Computed values

Q: What does LDA on r2SCAN+rVV10 geometries give for (001)-oriented polar orthorhombic ZrO2 (space group Pca2_1) between short-circuited (110)-oriented molybdenum electrodes (8 cation planes thick, bcc Mo strained to fit the film, abrupt single-domain model, polarization counted from cubic fluorite, with 1/2 O removed and 1/2 N added for each outermost cation at its top interface, polarized away from the top interface) (remark: not checked against measurements)?
A: The out-of-plane electric field in the film (negative if it opposes the polarization) is 0.5 MV/cm.

Q: What does PBEsol on HSE06 geometries give for the (Ga_As + v_As) complex in zinc-blende gallium monoarsenide (charge +2, spin 1/2, about Cs symmetry, nucleus: As with 4 Ga at 2.43 to 2.46 Å, 4.02 Å from the atom with the most spin, mean of 2 alike) (remark: probably depends on the cell's size; the isotropic part lacks core polarization; in a test radical the isotropic part was over 25% off the all-electron value)?
A: The isotropic ⁷⁵As hyperfine coupling a is 6.45 MHz and the axial ⁷⁵As hyperfine coupling b (A∥ = a + 2b) is 9.24 MHz.

Q: What does RPBE//rev-vdW-DF2 give for the splitting of surface-bound N2O into surface-bound N2 and O on the ruthenium (0001) surface already carrying 1.9 cyclopentadienyl ligands per square nanometer (lateral cell area: 1.59 nm²)?
A: The activation barrier from the adsorbed reactant is 0.15 eV, the reverse activation barrier from the separately adsorbed products is 2.87 eV and the energy of the transition state relative to the gas-phase reactant is -0.18 eV.

Q: What does r2SCAN+rVV10 + transition-state theory with a kT/h prefactor give for a regular Al-O bond near the interface of amorphous Al2O3 on SnO(001) (1.5 Å into the amorphous Al2O3 from interface 1, total charge 0, reaction: Al-O + H2 → Al-H + H-O) (remark: one path at one site in one model; not checked against measurements)?
A: The log10 of the zero-point-corrected forward rate per second (at 125 °C) is 7.6, the log10 of the zero-point-corrected forward rate per second (at 400 °C) is 10.0, the log10 of the zero-point-corrected reverse rate per second (at 125 °C) is 7.7 and the log10 of the zero-point-corrected reverse rate per second (at 400 °C) is 10.1.

Task: estimate the r2SCAN on HSE06 geometries result for the W_Hf defect in ferroelectric orthorhombic hafnium(IV) oxide (charge -3, spin 1/2, about C1 symmetry, nucleus: Hf with 7 O at 2.06 to 2.20 Å, 3.48 Å from the atom with the most spin) (remark: the electron may be partly the host's own).
Answer: net spin on the atom (in its Voronoi cell) 0.004 electrons

Q: What does PBEsol give for the band of the rock of CH3 bonded to C (mixed with the rock of CH3 bonded to N; rock of CH2 bonded to C and N; the highest in wavenumber of 3 such; 2 modes per cell) at the reacting site after the step Hf(NEtMe)4 → Hf(NEtMe)3* + NEtMe* on pristine (0001) face of beta-Si3N4 (A_cell = 1.5 nm²) (remark: not checked against measurements; the product may have lower forms)?
A: The infrared intensity (per cell, field normal to the surface) is 4.3 km/mol.

Task: estimate the HSE06 result for H_i near the HfO2/GaN(0001) interface (interface 1: Ga-polar GaN (0001) vs. amorphous HfO2, site 1.0 Å inside the HfO2, bonded to 1 O when charged +1, to 2 Hf when charged -1, Fermi level at the GaN valence-band top, with respect to H2 molecules) (remark: one site in one model; the H stays a proton, with its electrons on the stack's own atoms; not checked against measurements).
Answer: formation energy (charge 0) 1.56 eV

Task: estimate the HSE06-D3(BJ)//r2SCAN+rVV10 result for the reaction Ge-O-H* + Ti(OMe)4 → Ge-O-Ti(OMe)3* + MeOH (next cycle's ligand exchange; following O-H* + GeCl4 → O-GeCl3* + HCl and then O-GeCl3* + H2O → O-GeCl2(OH)* + HCl and then O-GeCl2(OH)* + H2O → O-GeCl(OH)2* + HCl and then O-GeCl(OH)2* + H2O → O-Ge(OH)3* + HCl; the grafted Ge is bonded to one O of the surface) on hydroxylated α-cristobalite SiO2(101) (single silanols, 4.9 OH/nm²) (lateral cell size 1.63 nm²) (remark: r2SCAN+rVV10 missed its lab check on barriers).
Answer: activation barrier (from the adsorbed state) 0.51 eV, transition-state energy (relative to the separated reactants) -0.85 eV, reverse barrier (from the adsorbed products) 0.53 eV and overall barrier (largest rise from any state to a later one, desorption included) 0.56 eV

Q: What does r2SCAN+rVV10 give for an In atom (bonded to 3 C, and to O of the surface) of intact adsorbed (3-dimethylaminopropyl)dimethylindium on amorphous InGaZnO4 with 6.9 OH groups/nm² (adsorbed at an areal density of 0.86/nm²) (remark: one small patch, and a learned potential made the glass; the surface is metastable, as it has a lower form; partly dissociated, with a bond stretched by over 18%; a bond of the surface opens)?
A: The shortest bond length In-C is 2.18 Å, the longest bond length In-C is 2.21 Å, the bond length In-O (to the surface) is 2.26 Å and the height above the adsorbate-free surface's top heavy atom is 2.0 Å.

Q: What does rev-vdW-DF2 give for Al(CH3)2 on Al-terminated RuAl(100) with 14.9 preadsorbed Al atoms per nm² (lateral cell area: 1.07 nm²) (remark: the layer is metastable)?
A: The net Bader charge on the adsorbate is 0.49 e, the work function change on adsorption is 0.24 eV and the highest harmonic wavenumber of the adsorbate is 3005 cm-1.

Task: estimate the r2SCAN+rVV10 result for the reaction Al-N + CH3OH → Al-OCH3 + H-N of one molecule with one Al-N bond in non-crystalline AlN (at one 1.9 Å bond picked for a low transition state, with the attacked Al bonded to 4 N, and the leaving N to 5 Al at angles of 85°, 96°, 104° and 133° to the bond) (remark: a learned potential made the glass; other bonds change too; rough, as the saddle's unstable mode wasn't resolved; the attacked bond doesn't fully break).
Answer: zero-point correction to the transition-state energy (relative to the free gas and the empty glass) 0.07 eV

Task: estimate the LDA result for wurtzite-structure AlN containing 16.7 at.% zinc and 16.7 at.% hafnium relative to total cations ((0001) film, equibiaxial strain -1%, one SQS realization (Al32Zn8Hf8N48), lowest unconstrained path found for polarization switching in 48 f.u.) (remark: not checked against measurements).
Answer: switching barrier 80.1 meV per formula unit